| compound | space group | system | theory | remark | result |
|---|---|---|---|---|---|
| rhombohedral INaO6Sr2 | R-3 | - | DFT (PBEsol) | - | mean atomic volume 14 Å^3/atom |
| monoclinic Ga2S2Te | Cc | +3% uniaxial strain along [100], other dimensions held | PET-MAD-S 1.6 (machine-learned potential) | without LO-TO splitting | highest Γ-point phonon frequency 377 1/cm |
| Mg2AuCu3 | R-3m | - | DFT-LDA | - | E_f -0.3 eV/atom |
| orthorhombic Cu3NbS2Te2 | Cmm2 | - | DFT (PBEsol) | - | mean atomic volume 23 Å^3/atom |